Be4I5Br3 (space group P1), -0.5% biaxial strain in the (001) plane
functional: PET-MAD-S 1.6+D3(BJ) (machine-learned potential)
volume: 31.4 Å³/atom

Ni2AuAg (space group Pmm2), -3% uniaxial strain along [100]
functional: WC
net moment: 0.16 μB/atom

NbW6MoPt4 (space group Pm)
functional: SevenNet-l3i5 (machine-learned potential)
bulk modulus: 284 GPa

CaCdGeP2 (space group P63mc)
functional: DFT-PBEsol
lattice constant a: 3.957 Å
lattice constant c: 16.71 Å
density: 4.208 g/cm³
mean distance to the nearest neighbour: 2.570 Å
shortest distance from Cd to its first shell of neighbours: 2.510 Å
longest distance from Cd to its first shell of neighbours: 2.647 Å

NbW3S7Se (space group Pm), -0.75% uniaxial strain along [010]
functional: PBE+D3(BJ)
remark: doubtful
density of states within about 0.4 eV of the Fermi level: 0.235 states/eV per atom

Si4Ge3Sn (space group Pm), +1% biaxial strain in the (001) plane
functional: PET-OMat-S (machine-learned potential)
volume: 23.7 Å³/atom

WTiSi2 (space group R-3m)
functional: DFT-PBEsol
volume: 15.7 Å³/atom

rutile-type WO2
functional: DFT-PBE
density of states within about 0.2 eV of the Fermi level: 0.260 states/eV per atom
shear modulus (Hill average): 151.8 GPa
Young's modulus (Hill average): 387.7 GPa
elastic constant C11: 428.3 GPa
elastic constant C12: 322.2 GPa
elastic constant C13: 152.2 GPa

VBr2 (space group P-3m1)
functional: LDA+U
remark: not the ground state
net moment: 1.00 μB/atom

Ta2W3CN4 (space group P-6m2), -1% biaxial strain in the (11-20) plane
functional: DFT-r2SCAN
lattice constant a: 2.902 Å
lattice constant c: 14.24 Å
density: 15.56 g/cm³
mean distance to the nearest neighbour: 2.171 Å
shortest distance from Ta to its first shell of neighbours: 2.199 Å
longest distance from Ta to its first shell of neighbours: 2.291 Å

NaBr (space group Pm-3m), on the lattice of NaCl
functional: DFT-PBE
mean electron mass: 0.28 m_e

NbTaC (space group P3m1)
functional: DFT-PBE
remark: without LO-TO splitting
top optical phonon: 630 cm-1

Ga3AlN4 (space group P3m1)
functional: DFT-PBEsol
hole mass (harmonic mean over directions): 0.551 m_e

AlB3N4 (space group Imm2), at 1.5 GPa
functional: PET-OMAD-S+D3(BJ) (machine-learned potential)
volume: 9.3 Å³/atom

TaNb2C3 (space group P-3m1), -1.6% biaxial strain in the (0001) plane
functional: DFT-PBE
density of states within about 0.2 eV of the Fermi level: 0.328 states/eV per atom
energy relative to the unstrained cell: 11.97 meV/atom
mean in-plane stress, positive in tension: -10.22 GPa

LiCaN (space group Pnma)
functional: GW (G₀W₀@PBE)
computed band gap: 2.10 eV

D03 Fe3Al, at 10 GPa
functional: DFT-r2SCAN
remark: doubtful: the average over energy may be far from the value at the Fermi level itself, and can even change the other way
density of states within about 0.2 eV of the Fermi level: 0.915 states/eV per atom
spin polarisation near the Fermi level: -61.21 %

KScTi2O6 (space group Amm2), on the lattice of KScSn2O6
functional: DFT (LDA)
computed band gap: 2.28 eV

Ta2NbSi6 (space group C222)
functional: WC
density of states at the Fermi level: 0.351 states/eV per atom

ZrHfO4 (space group Pnc2)
functional: SevenNet-0 (machine-learned potential)
volume: 12.7 Å³/atom

PbZnS2 (space group R-3m)
functional: DFT-PBE
elastic constant C33: 112.9 GPa
elastic constant C44: 24.19 GPa

TiNbCl6 (space group Fm-3m), at 2 GPa
functional: AM05
density of states within about 0.2 eV of the Fermi level: 0.594 states/eV per atom

LuGaO3 (space group P3m1)
functional: GW (G₀W₀@PBE)
remark: doubtful
computed smallest direct gap: 0.250 eV

Mn3Fe2Ni5 (space group P4/mmm), +0.75% biaxial strain in the (001) plane
functional: PET-OMat-S (machine-learned potential)
energy relative to the unstrained cell: 0.908 meV/atom
mean in-plane stress, positive in tension: 1.646 GPa

MnCo7 (space group P4/mmm), +1% biaxial strain in the (001) plane
functional: MEAM (force field)
energy relative to the unstrained cell: 0.703 meV/atom
mean in-plane stress, positive in tension: 1.056 GPa

WMoS4 (space group R3m), +3% biaxial strain in the (0001) plane
functional: GFN1-xTB (tight binding)
mean electron mass: 0.79 m_e

AgH4GaO4 (space group P2/m)
functional: LAK
computed band gap: 1.45 eV

Fe5CuSe6 (space group R-3), +1.5% biaxial strain in the (0001) plane
functional: PW91
density of states within about 0.4 eV of the Fermi level: 0.984 states/eV per atom
spin polarisation near the Fermi level: -36.35 %
largest spin moment on one atom: 2.557 μB

PdCo3Si4 (space group Pm)
functional: GFN1-xTB (tight binding)
shear modulus (Hill average): 65.45 GPa
Young's modulus (Hill average): 173.0 GPa

MgZnO2 (space group P3m1), at 3 GPa
functional: vdW-DF-cx
volume: 11.8 Å³/atom

GeSi7 (space group I-42m), -1% biaxial strain in the (001) plane
functional: Tersoff (force field)
energy relative to the unstrained cell: 1.822 meV/atom
mean in-plane stress, positive in tension: -1.447 GPa

InAgTi2O6 (space group I-42m)
functional: MS2
hole mass (harmonic mean over directions): 2.160 m_e